We ran r2SCAN on PtSeTe(11-20) surface (P3m1, no. 156) (5.9-Å-thick slab) (remark: doubtful: it includes the strain energy of another functional's geometry) and found that its surface energy is 0.81 J/m².

We ran r2SCAN on Hf5N6Zr(100) surface (C2/m, no. 12) (13.5-Å-thick slab) and found that its surface energy is 1.64 J/m².

When hexagonal BiNa3(0001) surface (P6_3/mmc, no. 194) (11.2-Å-thick slab) is calculated with r²SCAN+rVV10+SOC (remark: doubtful: it includes the strain energy of another functional's geometry), the surface energy is 0.42 J/m².

When the (100) surface of CoB (Pnma) (10.2 Å film) is calculated with PBE (remark: doubtful: it includes the strain energy of another functional's geometry), the surface energy is 3.04 J/m².

When BInP2(11-20) surface (R3m, no. 160) (9.1-Å-thick slab) is calculated with revPBE (remark: doubtful: it includes the strain energy of another functional's geometry), the surface energy is -0.14 J/m².

When CdSeTeZn(11-20) surface (P3m1, no. 156) (6.5-Å-thick slab) is calculated with PET-OMat-S (machine-learned potential), the surface energy is 0.22 J/m².

We ran PBE+D4 on the (11-20) surface of wurtzite BP (P63mc) (8.0 Å film) and found that its surface energy is 2.13 J/m².

We ran MACE-MPA-0 (machine-learned potential) on the (001) surface of NaLuO2 (I41/amd) (5.0 Å film) and found that its surface energy is 0.96 J/m².

When AlO3Sc(100) surface (C2/m, no. 12) (18.5-Å-thick slab) is calculated with PBEsol, the surface energy is 0.62 J/m².

When the (11-20) surface of theta-TaN (P-6m2) (5.9 Å film) is calculated with PET-MAD-S 1.6 (machine-learned potential), the surface energy is 3.29 J/m².

We ran PBEsol on the (110) surface of MoC (F-43m) (11.5 Å film) and found that its surface energy is 2.03 J/m².

When CuO(101) surface (P4_2/mmc, no. 131) (7.5-Å-thick slab) is calculated with LDA, the surface energy is 0.92 J/m².

When AlAs2Ga2Sb(100) surface (Imm2, no. 44) (8.3-Å-thick slab) is calculated with PET-OMat-S (machine-learned potential), the surface energy is 0.53 J/m².

When A-type O3Sc2(0001) surface (11.1-Å-thick slab) is calculated with WC (remark: doubtful: it includes the strain energy of another functional's geometry), the surface energy is 0.62 J/m².

Experimentally, In (I4/mmm) has a mean surface energy of 0.6 J/m². We ran PBEsol on In(10-10) surface (P6_3/mmc, no. 194) (11.6-Å-thick slab) and found that its surface energy is 0.40 J/m².

When InSb-I(110) surface (9.2-Å-thick slab) is calculated with PET-MAD-S 1.6 (machine-learned potential), the surface energy is 0.46 J/m².